| Formula | Symmetry | System | Theory | Remark | Result |
|---|---|---|---|---|---|
| HfTi4N5 | R-3m | -1% biaxial strain in the (0001) plane | PBE | - | density of states N(E) averaged over approximately E_F ± 0.2 eV 0.417 states/eV per atom |
| Mn6GaBi | P-6m2 | +0.8% uniaxial strain along [0001] | PBE | - | density of states N(E) averaged over approximately E_F ± 0.2 eV 0.892 states/eV per atom; spin polarisation in the vicinity of the Fermi level -2.23 %; maximum atom-resolved spin moment 1.916 μB |
| Au3In4Sn | P4mm, no. 99 | at the lattice parameters of Cu3In4Sn | PBE+D3(BJ) | doubtful | density of states N(E) averaged over approximately E_F ± 0.2 eV 0.381 states/eV per atom |
| CuFeOTe | P3m1, no. 156 | - | revPBE | not the ground state | density of states N(E) averaged over approximately E_F ± 0.2 eV 0.736 states/eV per atom; mean Fermi speed 2.725 10⁵ m/s; spin polarisation in the vicinity of the Fermi level -61.08 %; maximum atom-resolved spin moment 3.446 μB |
| AuCuSn2 | Imm2 | -1.5% biaxial strain in the (100) plane | PBE | doubtful: the k-mesh, or the interpolation on it, may be too coarse | density of states N(E) averaged over approximately E_F ± 0.2 eV 0.342 states/eV per atom |
| NbWS4 | Cm | -1% biaxial strain in the (100) plane | PBE+D3(BJ) | - | density of states N(E) averaged over approximately E_F ± 0.2 eV 0.462 states/eV per atom; strain-induced change in total energy 3.300 meV atom⁻¹; mean in-plane stress σ_∥ (positive = tensile) -2.724 GPa |
| VNiF | R3m, no. 160 | - | PBEsol | - | density of states N(E) averaged over approximately E_F ± 0.2 eV 0.901 states/eV per atom; mean Fermi speed 2.779 10⁵ m/s |
| FeNiB2 | Pmn21 | +1.5% uniaxial strain along [100] | PBEsol | doubtful | density of states N(E) averaged over approximately E_F ± 0.2 eV 0.281 states/eV per atom |
| ZrTaSiGe | Pmm2 | - | LDA | - | density of states N(E) averaged over approximately E_F ± 0.2 eV 0.457 states/eV per atom |
| MoSnN2 | R-3m, no. 166 | external pressure of 7.5 GPa | PBE | - | density of states N(E) averaged over approximately E_F ± 0.2 eV 0.631 states/eV per atom; mean Fermi speed 4.051 10⁵ m/s |
| Fe3MnPtNi | P4mm, no. 99 | - | PBEsol | doubtful | density of states N(E) averaged over approximately E_F ± 0.2 eV 0.886 states/eV per atom; spin polarisation in the vicinity of the Fermi level -2.84 %; maximum atom-resolved spin moment 2.621 μB |
| Na3SbAs2Cl2 | Fmm2 | at 6 GPa | r²SCAN | doubtful | density of states N(E) averaged over approximately E_F ± 0.2 eV 0.275 states/eV per atom |